First-principles data

a parallel bilayer of WS2 on MoS2 in AbA CaC stacking, sites lettered from the bottom, anions in capitals, strained to a common lattice, in an applied vertical field D/ε0, positive upward, atoms held fixed / r2SCAN+rVV10 (remark: not checked against measurements) / energy relative to AbA BcB stacking at 2 V/nm: -1.94 meV per unit cell
a bilayer of MoSSe (Se-Mo-S from the bottom) on MoSSe (S-Mo-Se from the bottom) midway between AbA BcB and AbA CaC stacking, sites lettered from the bottom, anions in capitals, in an applied vertical field D/ε0, positive upward, atoms held fixed / DFT (LDA) (remark: not checked against measurements) / energy relative to AbA BcB stacking at 2 V/nm: 16.97 meV per unit cell
parallel bilayer of MoSe2 on WSe2 midway between AbA BcB and AbA CaC stacking, first letter is the lowest site, anion sites in capitals, strained into a common cell, applied E⊥ = D/ε_0, positive toward the top layer, atoms fixed / DFT (LDA) (remark: not checked against measurements) / energy relative to AbA BcB stacking at 2 V/nm: 19.54 meV per unit cell
midpoint geometry between the AbA-BcB and AbA-CaC stacking orders of R-type bilayer WSe2, stacking listed bottom to top, anions in uppercase, under an out-of-plane electric field D/ε0, positive pointing up, fixed atomic positions / DFT (LDA) (remark: not checked against measurements) / energy relative to AbA BcB stacking at 2 V/nm: 17.89 meV per unit cell